Simulation summary

According to HSE03, a nanosheet of ZnRe2O8 in No. 164 (2L) has a computed smallest direct gap of 5.151 eV.
According to HSE, Ga3PAs2 in No. 9 has a computed smallest direct gap of 1.820 eV.
At the evGW0@PBEsol level, CoPTe in No. 29 shows a computed smallest direct gap of 1.038 eV.
At the r²SCAN+SOC level, the (010) surface of Mg2GaGe in P21/m (4.0 Å film) (remark: doubtful: the gap is so narrow that the bands may be crossed or inverted) shows a computed smallest direct gap of 0.535 eV.
At the HSE level, the (010) surface of Rb2Na3Br5 in C2/m (6.7 Å film) shows a computed smallest direct gap of 4.374 eV.
According to HSE, the Y2SnTe4(001) surface in No. 12 (thickness t = 13.5 Å) has a computed smallest direct gap of 1.407 eV.
According to r²SCAN+D3(BJ), a nanosheet of ScTaO4 in No. 10 (2L) has a computed smallest direct gap of 4.034 eV.
At the sX-LDA level, RhAsS in P213 shows a computed smallest direct gap of 2.064 eV.